Simulation summary

*RhH(PF$_{3}$) → *Rh(PF$_{3}$) + *H on the Al/Rh-terminated RhAl(110) facet by RPBE//rev-vdW-DF2 (remark: this method puts whole depositions too far uphill) -> energy change of the surface reaction, each species adsorbed on its own 0.20 eV
RuH$_{2}$(PF$_{3}$)$_{3}$/RuAl(100) (Al-terminated) by optB88-vdW//rev-vdW-DF2 (remark: the same calculation in rev-vdW-DF2 missed its lab check) -> formation energy ΔE$_{f}$ with respect to solid ruthenium and gaseous HF, PH$_{3}$ and H$_{2}$ -8.08 eV